formula, case, theory, remark, 0 K thermochemical threshold energy [eV]
fragmentation of an isolated SiH(NCO) molecule into SiH⁻ and NCO upon electron attachment, -, ωB97M-V//ωB97X-D3(BJ), not checked against measurements, 3.62
dissociative electron attachment to gas-phase IrH2F2 yielding IrHF2⁻ + H, -, r2SCAN-D4//ωB97X-D3(BJ), not checked against measurements, 0.35
dissociative electron attachment to gas-phase ReO2Br yielding ReO2⁻ + Br, -, r2SCAN-D4//ωB97X-D3(BJ), not checked against measurements, 1.93
the gas-phase dissociative ionization e⁻ + RuMe(CO) → Ru(CO)⁺ + CH3 + 2 e⁻, -, ωB97M-V//ωB97X-D3(BJ), not checked against measurements, 9.68
the gas-phase ion-pair formation e⁻ + HSO2 → S(O)H⁺ + O⁻ + e⁻, -, B2GP-PLYP-D3(BJ)//ωB97X-D3(BJ), not checked against measurements, 12.35
gas-phase dissociative electron attachment e⁻ + EtCHO → C2H5⁻ + HCO, parent molecule: propanal, r2SCAN-D4//ωB97X-D3(BJ), not checked against measurements, 3.70
gas-phase reaction e + LaBr2 → LaBr + Br⁺ + 2e, -, CCSD(T)//ωB97X-D3(BJ), not checked against measurements; a ground state's spin is unsure, 16.15
dissociative electron attachment to gas-phase WH5 yielding WH4⁻ + H, -, CCSD(T)//ωB97X-D3(BJ), not checked against measurements, 1.35
the gas-phase ion-pair formation e⁻ + BCl(OtBu) → B(OtBu)⁺ (as loosely held pieces) + Cl⁻ + e⁻, -, CCSD(T)//ωB97X-D3(BJ), not checked against measurements, 7.79
the gas-phase ion-pair formation e⁻ + NbOBr → NbO⁺ + Br⁻ + e⁻, -, r2SCAN-D4//ωB97X-D3(BJ), not checked against measurements, 8.06
gas-phase DI channel e⁻ + FeF(CO) → 2e⁻ + Fe(CO)⁺ + F, -, B2GP-PLYP-D3(BJ)//ωB97X-D3(BJ), not checked against measurements; spin-contaminated, 12.35
gas-phase dissociative electron attachment e⁻ + Hnacnac → CH3NC(CH3)CHC(CH3)NH⁻ + CH3, "parent molecule: N,N'-dimethyl-2,4-pentanediimine (enamine)", PBE0-D3(BJ)//ωB97X-D3(BJ), not checked against measurements, 1.34